Calculated properties

[r2SCAN+rVV10] AlInP2S8 [P222]: quadrupole coupling size (Al) = 4.43 MHz, highest NQR line (Al) = 1.22 MHz
[r2SCAN+U] Ga2NiO6V [C2/c]: quadrupole coupling size (Ga) = 11.6 MHz, highest NQR line (Ga) = 6.18 MHz, field gradient Vzz (V) = 1.73 ×10²¹ V/m², field gradient's asymmetry (V) = 0.90, quadrupole coupling size (V) = 2.17 MHz, highest NQR line (V) = 0.425 MHz
[r²SCAN] HPSrTc [P4/nmm]: quadrupole coupling size (Tc) = 24.0 MHz, highest NQR line (Tc) = 4.00 MHz, field gradient Vzz (P) = -2.15 ×10²¹ V/m², field gradient's asymmetry (P) = 0.00, field gradient Vzz (H) = 0.01 ×10²¹ V/m²
[r²SCAN] O6RbSbSe [P312]: quadrupole coupling size (O) = 8.90 MHz, highest NQR line (O) = 2.46 MHz